First-principles data

r2SCAN meta-GGA gives W3MoO12 (Pmm2) (-1% biaxial strain in the (010) plane) a longest distance from Mo to its first shell of neighbours of 1.890 Å and a strain normal to the (010) plane of 0.823 %.
SevenNet-0 (machine-learned potential) predicts that CoAuSn6 (R-3) (remark: without LO-TO splitting) has a highest zone-center phonon frequency of 200 cm-1.
rev-vdW-DF2 gives GdInCl6 (C2/c) a density of 3.529 g/cm³, a mean distance to the nearest neighbour of 2.593 Å, a lattice constant a of 12.05 Å, a lattice constant b of 11.62 Å, a lattice constant c of 6.621 Å and a β of the conventional cell of 100.3 °.
HSE06+D3 gives hexagonal mercuric oxide (+2% uniaxial strain along [11-20]) an energy relative to the unstrained cell of 0.517 meV/atom and a uniaxial stress, positive in tension of 0.607 GPa.
HSE06 hybrid DFT predicts that Ti4NbW3Cu4 (P-1) (at 10 GPa) has a theoretical band gap of 0.00 eV.
PET-MAD-S 1.6 (machine-learned potential) predicts that Ta3Hg (Pm-3n) has a bulk modulus of 177 GPa.
rVV10 predicts that TiSn3SSe7 (P3m1) (at 4 GPa) has a volume of 23.4 Å³/atom.
GGA-PBEsol gives SnMg2S3 (P3m1) a theoretical smallest direct gap of 1.151 eV.
r2SCAN meta-GGA gives Y4Ag2ZnGa (R-3m) (+3.38% shear strain between [1-100] and [11-20]) a mean distance to the nearest neighbour of 3.070 Å, a shortest distance from Zn to its first shell of neighbours of 3.078 Å and a longest distance from Zn to its first shell of neighbours of 3.163 Å.
r2SCAN meta-GGA predicts that Hg2Zn4S3Se3 (P3m1) has a volume of 23.2 Å³/atom.
rSCAN gives NbAu (P4/mmm) (+1% biaxial strain in the (001) plane) a theoretical band gap of 0.00 eV.
GGA-PBEsol gives Li2SnF6 (P321) (+2% biaxial strain in the (10-10) plane) an energy relative to the unstrained cell of 1.796 meV/atom and a mean in-plane stress, positive in tension of 1.159 GPa.